With r2SCAN meta-GGA, we obtain for an H atom (neighbours Zn at 1.99 Å (which has 4 O), In at 2.21 Å (4 O); nearest O at 2.35 and 2.38 Å) with the most spin in its sphere at interstitial H (charge 0; as H on metal; nearest metals Zn at 2.0 Å, In at 2.2 Å, Zn at 2.6 Å, In at 2.8 Å and In at 3.1 Å) in amorphous In-Ga-Zn oxide (In:Ga:Zn = 4:1:1) (remark: a learned potential made the glass; the structure isn't a minimum in HSE06; this form is never the stable one in HSE06) a s-like net spin within the atom's PAW radius of 0.276 electrons.
Calculations on a Zn atom (neighbours O at 1.95, 1.99, 2.04 and 2.09 Å; nearest metal Zn at 2.80 Å; 2.08 Å from the defect) at an O vacancy (charge +1; the missing O was bonded to 2 In and 1 Zn; nearest metals In at 2.0 Å, Zn at 2.1 Å, In at 2.2 Å, In at 3.1 Å and In at 3.3 Å) in amorphous oxide of In and Zn in the atomic ratio 1:1 with LAK on r2SCAN geometries (remark: a learned potential made the glass; it may ionize in a larger cell; this form is never the stable one in HSE06) yield a s-like net spin within the atom's PAW radius of 0.002 electrons, an atomic p spin population (PAW sphere) of 0.006 electrons and a d component of the site-projected spin magnetisation (PAW sphere) of 0.008 electrons.